Calculated properties

α-Al2O3 [R-3c], C on O's site next to interstitial H, charge -1, atom: C with 1 H at 1.08 Å and 4 Al at 1.88 to 1.97 Å, part of the defect
functional: r2SCAN ΔSCF
remark: such values missed their lab check; less sure, as charge may have moved towards the hole
ΔE$_{B}$(C 1s) relative to C_Al (q = +1): -11.96 eV
final-state contribution to the C 1s core-level shift relative to C on the Al site in charge state +1: -0.30 eV

bare β-Si3N4(0001), C atom (bonded to 2 H, C and S) of intact adsorbed EtSH, coverage 0.67 per nm²
functional: r2SCAN ΔSCF on r2SCAN+rVV10 geometries
remark: not checked against measurements; the surface is metastable, as it has a lower form; at best metastable, as a reacted form is lower
core-level C 1s binding-energy shift (relative to C bonded to 2 H, C and S in gaseous EtSH): -0.12 eV
initial-state part of the C 1s shift (relative to C bonded to 2 H, C and S in gaseous EtSH): 1.35 eV
final-state (screening) part of the C 1s shift (relative to C bonded to 2 H, C and S in gaseous EtSH): -1.47 eV

monoclinic HfO$_{2}$, C-for-O substitution, charge +4, on the O site with 3 Hf at 2.04 to 2.14 Å, atom: C with 2 O at 1.31 to 1.33 Å and 2 Hf at 2.38 to 2.62 Å, part of the defect
functional: HSE06 ΔSCF on r2SCAN geometries
remark: such values missed their lab check
C 1s core-level shift with respect to the carbon interstitial in the +4 charge state: -2.59 eV

bare (111)-oriented copper surface, C atom (bonded to 3 H and C) of intact adsorbed Si(nPr)(OMe)3, coverage = 0.67/nm2
functional: r2SCAN ΔSCF on r2SCAN+rVV10 geometries
remark: not checked against measurements; the hole is probably overscreened in this small cell
core-level C 1s binding-energy shift (relative to C bonded to 3 H and C in gaseous Si(nPr)(OMe)3, after adding the adsorbate-free surface's work function): -0.52 eV
final-state (screening) part of the C 1s shift (relative to C bonded to 3 H and C in gaseous Si(nPr)(OMe)3, after adding the adsorbate-free surface's work function): -1.46 eV

am-SiO$_{2}$ with a surface concentration of 4.1 Si-CH$_{3}$ moieties per nm², C atom (in a molecule with no bond to the surface; bonded to H, O and C) of intact adsorbed benzaldehyde, coverage = 0.69/nm2
functional: PBEsol ΔSCF on r2SCAN+rVV10 geometries
remark: not checked against measurements; one small patch, and a learned potential made the glass; at best metastable, as a reacted form is lower
core-level C 1s binding-energy shift (relative to C bonded to H, O and C in gaseous benzaldehyde): -1.28 eV

(0001) face of ruthenium with 25% of its hcp hollows filled by oxygen in a 2×2 superstructure, C atom (in C2H6N; bonded to 3 H and N; C-N 1.47 Å) of the adsorbed product of the step Hf(NMe2)4 → Hf(NMe2)3* + NMe2*, coverage = 0.99/nm2
functional: PBEsol ΔSCF on r2SCAN+rVV10 geometries
remark: not checked against measurements; the product may have lower forms
C 1s core-level shift relative to C bonded to 3 H and N in gas-phase Hf(NMe2)4 (adsorbate-free surface's work function added): -0.45 eV

clean Si-Co-Si trilayer-terminated CoSi$_{2}$(111), C atom (in C5MoO5; bonded to O and Mo; one of 5 alike) of reacted Mo(CO)6 (split into C5MoO5 (on Co and Si) and CO (on Co)), coverage = 0.91/nm2
functional: RPBE ΔSCF on r2SCAN+rVV10 geometries
remark: not checked against measurements; other products may be lower
chemical shift ΔE$_{b}$ of the C 1s photoelectron line after adding the work function of the surface without adsorbates, taking C attached to O and Mo in gas-phase Mo hexacarbonyl as zero: -2.14 eV

bare (111)-oriented iridium surface, C atom (bonded to 3 H and C; one of 2 alike) of intact adsorbed acetone, coverage = 0.98/nm2
functional: RPBE ΔSCF on r2SCAN+rVV10 geometries
remark: not checked against measurements
core-level C 1s binding-energy shift (relative to C bonded to 3 H and C in gaseous acetone, after adding the adsorbate-free surface's work function): -1.02 eV

nitrided SiO$_{2}$ on the (0001) and (000-1) faces of 4H-SiC, C atom (bonded to 4 Si at 1.78 to 1.88 Å; 3.5 Å from the defect's centre; 1.6 Å into the 4H-SiC from the interface at the Si face (0001) of 4H-SiC) at interstitial H (charge +1; 1.6 Å into the amorphous SiO2 from the interface at the Si face (0001) of 4H-SiC) in a stack
functional: HSE06 ΔSCF
remark: atoms' shifts narrowly missed their lab check; one small model of the interface
C 1s BE shift vs. the same atom without the defect: 1.53 eV

clean (100) surface of silicon with p(2×2) ordering of buckled dimers, C atom (bonded to 3 H and C) of intact adsorbed EtSH, coverage = 0.85/nm2
functional: r2SCAN ΔSCF on r2SCAN+rVV10 geometries
remark: not checked against measurements; at best metastable, as a reacted form is lower
C 1s CLS (reference: C bonded to 3 H and C in gas-phase C2H5SH): -0.40 eV
initial-state part of the C 1s shift (relative to C bonded to 3 H and C in gaseous EtSH): 1.22 eV
final-state (screening) part of the C 1s shift (relative to C bonded to 3 H and C in gaseous EtSH): -1.62 eV

pristine (010) facet of Pnma NiSi (smallest lattice constant b), C atom (bonded to 3 H and Al) of intact adsorbed AlMe2Cl, coverage = 0.89/nm2
functional: r2SCAN ΔSCF on r2SCAN+rVV10 geometries
remark: not checked against measurements; the thin slab distorts; the surface is metastable, as it has a lower form; at best metastable, as a reacted form is lower
C 1s CLS (reference: C bonded to 3 H and Al in AlMe2Cl gas, WF of the adsorbate-free surface added): -1.63 eV
initial-state part of the C 1s shift (relative to C bonded to 3 H and Al in gaseous AlMe2Cl, after adding the adsorbate-free surface's work function): 0.22 eV
final-state (screening) part of the C 1s shift (relative to C bonded to 3 H and Al in gaseous AlMe2Cl, after adding the adsorbate-free surface's work function): -1.85 eV

bare Pt(111), C atom (in C10H9Ru; bonded to 2 C and Ru, and to Pt of the surface) of the adsorbed product of the step RuCp2 → C10H9Ru* + H* (RuCp2 dissociates at a C-H bond of a ring), coverage 0.94 per nm²
functional: r2SCAN ΔSCF on r2SCAN+rVV10 geometries
remark: not checked against measurements; the program warned about the relaxation's electronic state; the product may have lower forms
binding-energy shift ΔE$_{B}$ of the C 1s level from that of C bound to H, 2 C and Ru in gaseous Cp2Ru after addition of the adsorbate-free surface's work function φ: -0.04 eV
initial-state part of the C 1s shift (relative to C bonded to H, 2 C and Ru in gaseous RuCp2, after adding the adsorbate-free surface's work function): 2.82 eV
final-state (screening) part of the C 1s shift (relative to C bonded to H, 2 C and Ru in gaseous RuCp2, after adding the adsorbate-free surface's work function): -2.86 eV

bare (100) face of TiN, C atom (bonded to 2 C, and to Ti of the surface; one of 2 alike) of intact adsorbed 3-hexyne, coverage = 0.86/nm2
functional: PBEsol ΔSCF on r2SCAN+rVV10 geometries
remark: not checked against measurements; a bond of the surface opens
core-level C 1s binding-energy shift (relative to C bonded to 2 C in gaseous hexyne, after adding the adsorbate-free surface's work function): -3.72 eV

bare monoclinic ZrO2(-111), C atom (bonded to 2 C and N) of intact adsorbed aniline, coverage 0.75 per nm²
functional: r2SCAN ΔSCF on r2SCAN+rVV10 geometries
remark: not checked against measurements
C 1s core-level shift (CLS) referenced to C bonded to N and 2 C atoms in gas-phase PhNH2: -0.11 eV
initial-state part of the C 1s shift (relative to C bonded to N and 2 C in gaseous aniline): 1.20 eV
final-state (screening) part of the C 1s shift (relative to C bonded to N and 2 C in gaseous aniline): -1.31 eV

bare (110)-oriented molybdenum surface, C atom (bonded to H, 2 C and Mo; one of 6 alike) of intact adsorbed Mo(C6H6)2, coverage = 0.89/nm2
functional: r2SCAN ΔSCF on r2SCAN+rVV10 geometries
remark: not checked against measurements; partly dissociated, with a bond stretched by over 18%; at best metastable, as a reacted form is lower
core-level C 1s binding-energy shift (relative to C bonded to H, 2 C and Mo in gaseous Mo(C6H6)2, after adding the adsorbate-free surface's work function): -0.71 eV
initial-state part of the C 1s shift (relative to C bonded to H, 2 C and Mo in gaseous Mo(C6H6)2, after adding the adsorbate-free surface's work function): 1.57 eV
final-state (screening) part of the C 1s shift (relative to C bonded to H, 2 C and Mo in gaseous Mo(C6H6)2, after adding the adsorbate-free surface's work function): -2.28 eV

clean amorphous InGaZnO$_{4}$, C atom (in C5H5Mg; bonded to H and 2 C) of reacted MgCp2 (split into C5H5Mg (on O and Zn) and C5H5 (on In)), coverage = 0.86/nm2
functional: HSE06 ΔSCF on r2SCAN+rVV10 geometries
remark: not checked against measurements; one small patch, and a learned potential made the glass; other products may be lower
ΔE$_{B}$(C 1s) relative to C bound to H, 2 C and Mg in the free Mg(C5H5)2 molecule: -0.04 eV